First-principles data

Crystal & Space group & Functional & Volume [Å³ per atom] \\
\hline
monoclinic Mg(BF4)F & C2/c, no. 15 & r²SCAN & 12 \\
BaSr7Cu16Si8Se32 & I222 & r2SCANh & 24 \\